Calculated properties

[PBE+D3(BJ)] trigonal MoWS3Se [P3m1, No. 156]: ρ = 7.027 g/cm3, mean nearest-neighbor separation = 2.425 Å, unit cell dimension a = 3.181 Å, c lattice constant = 12.27 Å, ⟨dNN⟩ (W site, 6-fold coordination) = 2.413 Å